DFT results

Formula  Symmetry  System  Theory  Lowest optical phonon frequency at Γ (imaginary shown as negative) [cm-1]
ScPS  P4/nmm, No. 129  -  PET-OMat-S (machine-learned potential)  -178.4
Sr3SSe2  P-3m1, No. 164  +1% [1-100] uniaxial strain, lateral dimensions fixed  PET-MAD-S 1.6 (machine-learned potential)  76.55